Crystal, System, Method, Remark, Result
"NH2/NH-terminated β-Si3N4(0001) (6.0 NH2/nm², 6.0 NH/nm²)", "etch step (*N)2(*NH)Si(OCH3) + HF(g) + H2O(g) → (*N)2SiF(OCH3)···*NH2 + H2O(g) (HF adding across the Si-N back bond (to *NH), with H2O as the proton's relay), simulation box with 1.50 nm² in-plane area", HSE06-D3(BJ)//r2SCAN+rVV10, r2SCAN+rVV10 missed its lab check on barriers, "activation barrier (from the adsorbed state) 1.34 eV; overall barrier (largest rise from any state to a later one, desorption included) 1.69 eV"
α-cristobalite SiO2(101) surface with 4.9 single silanol groups/nm², "reaction O-Sn(iPr)(NMe2)2* + H2O → O-Sn(iPr)(NMe2)(OH)* + HNMe2 (co-reactant's ligand exchange; following O-H* + Sn(iPr)(NMe2)3 → O-Sn(iPr)(NMe2)2* + HNMe2; the grafted Sn is bonded to one O of the surface), simulation box cross-sectional area: 1.63 nm2", HSE06-D3(BJ)//r2SCAN+rVV10, r2SCAN+rVV10 missed its lab check on barriers, "activation barrier (from the adsorbed state) 0.23 eV; transition-state energy (relative to the separated reactants) -0.45 eV; reverse barrier (from the adsorbed products) 0.22 eV; overall barrier (largest rise from any state to a later one, desorption included) 0.59 eV"
hydroxylated m-HfO2(001) slab carrying 7.6 bridging OH groups per square nanometre, "reaction O-H* + AlEt3 → O-AlEt2* + C2H6 (first ligand exchange), simulation box cross-sectional area: 1.06 nm2", r2SCAN+rVV10, this method missed its lab check on barriers, "activation barrier (from the adsorbed state) 0.32 eV; transition-state energy (relative to the separated reactants) -1.71 eV; reverse barrier (from the adsorbed products) 0.98 eV; overall barrier (largest rise from any state to a later one, desorption included) 0.32 eV"
clean (110) surface of GaAs strained in-plane by −1.5%, "reaction PH3(g) → PH2* + H* (dissociative adsorption; PH2 goes to the Ga atom and H to the As atom) at two bonded surface atoms (bare Ga and bare As), slab model with a 1.31 nm² lateral cell", rev-vdW-DF2//r2SCAN+rVV10, r2SCAN+rVV10 missed its lab check on barriers, activation barrier (from the adsorbed state) 1.39 eV; transition-state energy (relative to the separated reactants) 0.74 eV; reverse barrier 1.10 eV